Computed values

Formula	Space group	Method	Remark	Top optical phonon [cm-1]
LaYGeI2	R3m	PBE+D3(BJ)	without LO-TO splitting	201